AcVO4 (space group I41/amd); r2SCAN+U; ΔHf: -3.22 eV/atom
tetragonal TlAgS2 (space group I-42d, No. 122); r2SCAN; ΔHf: -0.23 eV/atom
Zr3Bi2Te (space group Cmcm); r2SCAN; ΔHf: -0.66 eV/atom
tetragonal CuInSnS4 (space group P4_322, No. 95); r2SCAN+rVV10; ΔHf: -0.62 eV/atom
orthorhombic Ba3CuZn3 (space group Imm2, No. 44); r2SCAN+rVV10; ΔHf: -0.12 eV/atom
hexagonal Mg2Ti3O8 (space group P6_3mc, No. 186); HSE06; ΔHf: -3.08 eV/atom
hexagonal SrMg3Ag2 (space group P6/mmm, No. 191); r2SCAN+rVV10; ΔHf: -0.19 eV/atom
tetragonal CdZn4S5 (space group I-4, No. 82); r2SCAN+rVV10; ΔHf: -0.93 eV/atom
Sc2RhIn (space group Fm-3m); r2SCAN; ΔHf: -0.68 eV/atom
tetragonal Ca2Al2SiO7 (space group P-42_1m, No. 113); r2SCAN; ΔHf: -3.30 eV/atom [experiment: formation enthalpy -953.4 kcal/mol (gehlenite)]
cubic Mn2Pt6B (space group Fm-3m, No. 225); r2SCAN; ΔHf: -0.53 eV/atom
orthorhombic Tb(CN2)F (space group Cmcm, No. 63); HSE06; ΔHf: -1.73 eV/atom
hexagonal V3SeCl7 (space group P6_3mc, No. 186); r2SCAN; ΔHf: -1.52 eV/atom
Sc2TiIr5B2 (space group P4/mbm); r2SCAN; ΔHf: -0.97 eV/atom
triclinic Hf7TiO16 (space group P-1, No. 2); HSE06; ΔHf: -3.56 eV/atom
tetragonal Ca2SnO4 (space group P4_122, No. 91); HSE06; ΔHf: -2.50 eV/atom
hexagonal Zr4TlC3 (space group P6_3/mmc, No. 194); PBEsol; ΔHf: -0.84 eV/atom
AgCuCdSnSe4 (space group I-4); r2SCAN; ΔHf: -0.42 eV/atom
Sc2Rh3Sn (space group P-3m1); r2SCAN; ΔHf: -0.97 eV/atom
orthorhombic Hf24InSi15 (space group Imm2, No. 44); r2SCAN; ΔHf: -0.79 eV/atom
orthorhombic Mg7Ta16SbO48 (space group Fmmm, No. 69); HSE06; ΔHf: -2.87 eV/atom
rhombohedral Y4N3 (space group R-3m, No. 166); r2SCAN; ΔHf: -1.66 eV/atom
2H-AgGaO2; r2SCAN+rVV10; ΔHf: -1.47 eV/atom
orthorhombic Rh2SnSb (space group Pmc2_1, No. 26); r2SCAN; ΔHf: -0.56 eV/atom